{"compound": "VNi3", "space_group": "P6_3/mmc", "method": "mBEEF", "formation energy [eV/atom]": -0.22}